First-principles data

tetragonal Ga5AgTa2 (P4/mmm)
functional: HSE06
energy of formation: 0.0 eV per atom